Simulation summary

## Ge(001)-(2×1) with all other surface sites capped by H, reaction Cl* + H* → HCl(g) (recombinative desorption; both atoms leave one Ge atom) with both atoms from the first of two neighbouring top atoms that aren't dimerised (GeH-Cl and SnH-H), 2.56 nm² supercell
r²SCAN+rVV10 results
remark: not checked against measurements
reaction energy to the separated products: 1.24 eV
surface reaction energy excluding product desorption: 1.04 eV
product desorption energy: 0.21 eV